At the HSE12 level, Ca2CdNSb [P4/mmm] shows a V/N of 21.5 Å^3/atom. According to r2SCAN, BaCuZn2 [R3m] has an E_form of -0.19 eV/atom. At the AM05 level, Nb2O6Pb [C2/m] shows an effective mass of electrons of 0.92 m0. According to rev-vdW-DF2, Ge4LuTa [Amm2] (remark: doubtful: it includes the strain energy of another functional's geometry) has an E_form of -0.35 eV/atom. At the r2SCAN level, Ba2BiKO [P4/mmm] (remark: without LO-TO splitting) shows a highest Γ-point phonon frequency of 273 cm^-1. At the r2SCAN level, TaTiC2 [Pmmn] shows a N(E) within ~0.2 eV of E_F of 0.281 states/eV per atom, a shear modulus (VRH average) of 218.4 GPa, a Young's modulus E in the Hill approximation of 526.5 GPa, a polycrystalline Poisson's ratio ν (Hill average) of 0.205, a longitudinal sound velocity v_l (polycrystalline) of 7.746 km/s and a S-wave velocity of the polycrystalline material of 4.717 km/s. At the PBEsol level, Ta2VGe6 [C222] shows a lowest Γ-point phonon frequency excluding acoustic modes (imaginary reported as negative) of 87.08 cm^-1, an electron-phonon mass enhancement parameter λ of 0.596 and an electron mean free path at room temperature of 3.934 nm. At the vdW-DF-C09 level, AlNi2Pt2 [C2/m] (remark: doubtful: it includes the strain energy of another functional's geometry) shows an E_form of -0.47 eV/atom. At the r2SCAN level, MnPt5 [Cmmm] (-2% biaxial strain in the (010) plane) (remark: without LO-TO splitting) shows a highest Γ-point phonon frequency of 222 cm^-1. At the PBEsol+D3 level, Ga2SiTe [I-42d] (+1% [001] uniaxial strain) shows a V/N of 25.4 Å^3/atom. According to SOGGA, CCo6In2N [Fm-3m] has a calculated electronic band gap of 0.00 eV. At the rev-vdW-DF2 level, Hf3SeTe5 [R3] (remark: doubtful: it includes the strain energy of another functional's geometry) shows an E_form of -0.89 eV/atom. At the HSE06 level, KSeO2H [P21/m] shows a calculated electronic band gap of 4.07 eV. According to SG4, InMg5Pd [P4/mmm] has a lowest Γ-point phonon frequency excluding acoustic modes (imaginary reported as negative) of 97.27 cm^-1. At the PBEsol level, AlAs2In3Sb2 [Pmm2] shows an E_form of -0.14 eV/atom. According to LDA, rock-salt HfN [Fm-3m] (-1% isotropic strain within the (111) plane) has a N(E) within ~0.2 eV of E_F of 0.288 states/eV per atom, a mean magnitude of the group velocity on the Fermi surface of 11.24 10⁵ m/s, an E(ε) − E(0) of 3.857 meV per atom and a half-trace of the in-plane stress tensor (compression negative) of -5.168 GPa.